ωB97M-V with measured sublimation enthalpies predicts that the reaction Ru(MeCp)2(g) + 12 HCOOH(g) → Ru(s) + 24 CO(g) + 19 H2(g) (remark: this method missed its lab check) has a reaction enthalpy at 298 K of 18.95 eV.
ωB97M(2) with measured sublimation enthalpies and rev-vdW-DF2's formation energy of the solid gives the reaction 5 Al(C2H5)3(g) + TiBr4(g) → TiAl(s) + 4 Al(C2H5)2Br(g) + 7/2 C2H4(g) + 7/2 C2H6(g) (remark: the same calculation in ωB97M-V missed its lab check) a reaction enthalpy at 298 K of -0.89 eV.
ωB97M-V with measured sublimation enthalpies gives the reaction Mo(N(CH3)2)4(g) + 2 Si2H6(g) → Mo(s) + 4 SiH3N(CH3)2(g) (remark: this method missed its lab check) a reaction enthalpy at 298 K of -4.20 eV.
CCSD(T) with measured sublimation enthalpies predicts that the reaction Ir(C2H4)2(acac)(g) + AlH3(N(CH3)3)(g) → Ir(s) + AlH2(acac)(g) + N(CH3)3(g) + 2 C2H4(g) + 1/2 H2(g) (acac: acetylacetonate) has a reaction enthalpy at 298 K of -1.40 eV.
ωB97M(2) with measured sublimation enthalpies and rev-vdW-DF2's formation energy of the solid predicts that Pt2Si deposition via 2 PtF6(g) + 4 SiH3Cl(g) → Pt2Si(s) + 3 SiF4(g) + 4 H2(g) + 4 HCl(g) (remark: the same calculation in ωB97M-V missed its lab check) has a reaction enthalpy at 298 K of -36.79 eV.
ωB97M(2) with measured sublimation enthalpies and rev-vdW-DF2's formation energy of the solid gives the reaction Pt(CH3)3Cp(g) + SiH3N(CH3)2(g) → PtSi(s) + CpH(g) + CH3NCH2(g) + 3/2 C2H4(g) + 3 H2(g) (remark: the same calculation in ωB97M-V missed its lab check) a reaction enthalpy at 298 K of 0.00 eV.
ωB97M(2) with measured sublimation enthalpies and rev-vdW-DF2's formation energy of the solid predicts that the reaction 2 Ru(dmbd)(CO)3(g) + 3 SiH3N(CH3)2(g) → Ru2Si3(s) + 3 CH3NCH2(g) + 6 C2H2(g) + 6 CO(g) + 10 H2(g) (dmbd: 2,3-dimethylbutadiene) (remark: the same calculation in ωB97M-V missed its lab check) has a reaction enthalpy at 298 K of 19.01 eV.
CCSD(T) with measured sublimation enthalpies and rev-vdW-DF2's formation energy of the solid gives the gas-to-solid reaction forming one NbSi2(s) from NbF5(g) and 13/4 SiH4(g), with 5/4 SiF4(g) and 13/2 H2(g) as by-products a reaction enthalpy at 298 K of -5.42 eV.
ωB97M(2) with measured sublimation enthalpies and rev-vdW-DF2's formation energy of the solid predicts that the reaction Cu(hfac)(vtms)(g) + 3 Al(CH3)3(g) → CuAl2(s) + Al(hfac)(CH3)2(g) + vtms(g) + 7/8 CH3CCH(g) + 35/8 CH4(g) (hfac: hexafluoroacetylacetonate, vtms: vinyltrimethylsilane, SiC5H12) (remark: the same calculation in ωB97M-V missed its lab check) has a reaction enthalpy at 298 K of -2.36 eV.
CCSD(T) with measured sublimation enthalpies predicts that the reaction Rh(CH2CHCH2)(CO)2(g) + 2 N2O(g) → Rh(s) + CO2(g) + C2H2(g) + 2 CO(g) + 3/2 H2(g) + 2 N2(g) has a reaction enthalpy at 298 K of -3.71 eV.
ωB97M(2) with measured sublimation enthalpies and rev-vdW-DF2's formation energy of the solid predicts that the reaction 6 Al(CH3CH(CH2)CH3)3(g) + Ru(dmbd)(CO)3(g) → RuAl6(s) + dmbd(g) + 9 CH3CH(CH3)CH3(g) + 9 CH3C(CH2)CH3(g) + 3 CO(g) (dmbd: 2,3-dimethylbutadiene) (remark: the same calculation in ωB97M-V missed its lab check) has a reaction enthalpy at 298 K of 0.81 eV.
ωB97M-V with measured sublimation enthalpies and rev-vdW-DF2's formation energy of the solid gives the reaction 7/2 [Al(N(CH3)2)3]2(g) + 3 [CuCl]3(g) → Cu9Al4(s) + 3 AlCl3(g) + 21 CH3NCH2(g) + 21/2 H2(g) (remark: this method missed its lab check) a reaction enthalpy at 298 K of 24.54 eV.
ωB97M-V with measured sublimation enthalpies and rev-vdW-DF2's formation energy of the solid predicts that the reaction 3 IrCp(CO)2(g) + 10 SiH2I2(g) → Ir3Si5(s) + 3 CpH(g) + 5 SiI4(g) + 6 CO(g) + 17/2 H2(g) (remark: this method missed its lab check) has a reaction enthalpy at 298 K of -3.13 eV.
ωB97M-V with measured sublimation enthalpies and rev-vdW-DF2's formation energy of the solid gives the reaction Ta(CH3O)5(g) + 2 SiH4(g) → TaSi2(s) + 5 CO(g) + 23/2 H2(g) (remark: this method missed its lab check) a reaction enthalpy at 298 K of 7.03 eV.
ωB97M(2) with measured sublimation enthalpies and rev-vdW-DF2's formation energy of the solid predicts that the reaction Ru(acac)2(CO)2(g) + 8/3 SiH2I2(g) → RuSi(s) + SiI4(g) + 2 CH3CHO(g) + 4/3 CH3CCH(g) + 2/3 SiI2(g) + 4 CO(g) + 3 H2(g) (acac: acetylacetonate) (remark: the same calculation in ωB97M-V missed its lab check) has a reaction enthalpy at 298 K of 5.88 eV.
ωB97M-V with measured sublimation enthalpies and rev-vdW-DF2's formation energy of the solid predicts that the overall reaction TiCl4(g) + 4 SiH3CH3(g) = TiSi2(s) + 2 SiCl2(g) + 4 H2(g) + 4 CH4(g) (remark: this method missed its lab check) has a reaction enthalpy at 298 K of 0.67 eV.